Calculated properties

1. nickel monoaluminide (110) on a ferroelectric orthorhombic zirconia(110) substrate: r2SCAN+rVV10 minimum atom–atom distance between film and substrate 1.81 Å, dipole potential step across the interface 1.70 eV
2. aluminum(110) on a ruthenium diantimonide (110) substrate: r2SCAN+rVV10 minimum atom–atom distance between film and substrate 2.45 Å, dipole potential step across the interface -0.469 eV
3. Pm-3m RuAl(100) on P63/m Si3N4(10-10): r2SCAN+rVV10 minimum atom–atom distance between film and substrate 2.14 Å, dipole potential step across the interface -1.18 eV
4. LaPd3(110) on a bismuth indate (010) substrate: r2SCAN+rVV10 minimum atom–atom distance between film and substrate 2.34 Å, dipole potential step across the interface -0.716 eV